Computed values

crystal	space group	functional	remark	relative energy vs. the P63/m polymorph [meV per atom]
γ-Si3N4	Fd-3m	PBE	doubtful: it includes the strain energy of another functional's geometry	143.4